According to r2SCAN+rVV10, RbPa2SbS8 in Cm has a nearest-neighbour S–S distance of 2.20 Å, a minimum Sb–S interatomic distance of 2.43 Å, a minimum Pa–S interatomic distance of 2.64 Å and a minimum Rb–S interatomic distance of 3.25 Å. According to DFT-r2SCAN, orthorhombic Li4SnS4 has a minimum Sn–S interatomic distance of 2.39 Å and a minimum Li–S interatomic distance of 2.41 Å. According to r2SCAN+U, Fe2NbV3(PO4)6 in P1 has a minimum P–O interatomic distance of 1.49 Å, a minimum Nb–O interatomic distance of 1.91 Å, a minimum V–O interatomic distance of 1.92 Å and a minimum Fe–O interatomic distance of 2.09 Å. At the r2SCAN+rVV10 level, K2SnTa6Br18 in R-3 shows a minimum Ta–Br interatomic distance of 2.60 Å, a minimum Sn–Br interatomic distance of 2.98 Å and a minimum K–Br interatomic distance of 3.45 Å. According to DFT-r2SCAN, ordered Hf0.75Ti0.25Cr2 in P3m1 has a nearest-neighbour Cr–Cr distance of 2.46 Å, a minimum Hf–Cr interatomic distance of 2.83 Å and a minimum Ti–Cr interatomic distance of 2.84 Å. According to DFT-r2SCAN, UPdSi in Pnma has a minimum Pd–Si interatomic distance of 2.54 Å and a minimum U–Pd interatomic distance of 2.99 Å. According to DFT-r2SCAN, BaPdAgAu in R3m has a minimum Pd–Ag interatomic distance of 2.74 Å, a minimum Ag–Au interatomic distance of 2.77 Å and a minimum Ba–Pd interatomic distance of 3.08 Å. At the DFT-r2SCAN level, SrZr6O2F22 in P6_3mc shows a minimum Zr–O interatomic distance of 2.04 Å, a minimum Zr–F interatomic distance of 2.08 Å, a nearest-neighbour F–F distance of 2.43 Å and a minimum Sr–F interatomic distance of 2.53 Å. At the r2SCAN+U level, RaCaFe4O8 in P-31m shows a minimum Fe–O interatomic distance of 1.86 Å, a minimum Ca–O interatomic distance of 2.37 Å and a minimum Ra–O interatomic distance of 2.98 Å. According to DFT-r2SCAN, ScVPt2Sn2 in Pmn21 has a minimum V–Pt interatomic distance of 2.55 Å, a minimum Pt–Sn interatomic distance of 2.65 Å and a minimum Sc–Pt interatomic distance of 2.73 Å. According to DFT-r2SCAN, La3Ir2CuIn3 in P-62m has a minimum Cu–In interatomic distance of 2.78 Å, a minimum Ir–In interatomic distance of 2.94 Å and a minimum La–Ir interatomic distance of 3.09 Å. According to DFT-r2SCAN, BiCmRu2O7 in Imma has a minimum Ru–O interatomic distance of 1.99 Å, a minimum Bi–O interatomic distance of 2.24 Å and a Cm–O nearest-neighbor distance of 2.24 Å. At the DFT-r2SCAN level, Rh3Ir in I4/mmm shows a minimum Rh–Ir interatomic distance of 2.69 Å and a nearest-neighbour Rh–Rh distance of 2.69 Å. According to DFT-r2SCAN, Hf4NiPt3 in Pm has a minimum Hf–Ni interatomic distance of 2.67 Å and a minimum Hf–Pt interatomic distance of 2.70 Å. According to r2SCAN+U+rVV10, KAgMnBr6 in P312 has a minimum Mn–Br interatomic distance of 2.64 Å, a minimum Ag–Br interatomic distance of 2.67 Å and a minimum K–Br interatomic distance of 3.22 Å. According to DFT-r2SCAN, La2Y3Co in P-1 has a minimum Y–Co interatomic distance of 2.57 Å, a minimum La–Co interatomic distance of 2.92 Å and a minimum La–Y interatomic distance of 3.41 Å.